[r2SCAN] MoNi6Zn (space group Pmm2): maximum ρλ over the transport axes = 16.8 ×10⁻¹⁶ Ω m²
[r2SCAN] Mg3Pd4Cu (space group R-3m): 450 nm reflectance = 56 %, 550 nm reflectance = 61 %, 633 nm reflectance = 63 %, 650 nm reflectance = 64 %
[r2SCAN] NbMnCo (space group Imma): average volume per atom = 13.3 Å^3/atom
[r2SCAN+rVV10] C22H40N2O4 (space group P-1): shortest H–O distance = 1.02 Å, shortest C–H distance = 1.08 Å, shortest C–O distance = 1.22 Å, shortest C–N distance = 1.33 Å
[HSE06] LaBi2IO8 (space group Cmmm): calculated Eg^dir = 2.44 eV, calculated Eg^SOC = 2.05 eV, calculated direct gap Eg,dir with spin-orbit coupling included = 2.28 eV
[r2SCAN] Rh2VIn (space group P4/mmm) (remark: With all its spins parallel, the crystal lies 12 meV per spin above this order in r2SCAN, which is far more than in the model. So its spins don't follow the model, and none of these values can be relied on): TCW = 309 K
[HSE06] Mg6ZnFeO8 (space group P4/mmm): calculated VBM–CBM gap = 2.92 eV
[r2SCAN] La2Pd4CuGe3 (space group P-4m2): wavelength of the dip in reflectivity = 550 nm, reflectance at the dip minimum = 45 %